DFT results

[DFT-PBEsol] HfTiO4(100) surface (P-42_1m), 7.1 Å film: mean distance to the nearest neighbour = 1.904 Å, distance between the film's outermost nuclei = 6.698 Å, shortest distance between two atoms = 1.807 Å
[DFT (LDA)] InGaAlAs3(11-20) surface (P3m1), 6.3 Å film: ionization energy = 5.25 eV